[r2SCAN] CoSi2(111)/bcc Ta(110) coincidence interface with Si-terminated CoSi2, B on a Si site, energetically most stable site, one solute per 1.22 nm², matched 5:8 in surface cells, 24.7° rotated, Ta at 0.5% and -1.5% strain (remark: an idealized interface, with no sites tried inside the Ta): shortest B-Co distance from the solute = 1.91 Å, shortest B-Si distance from the solute = 2.18 Å, shortest B-Ta distance from the solute = 2.35 Å, Bader charge of the B solute = -0.55 e, Voronoi volume of the B solute = 10.4 Å³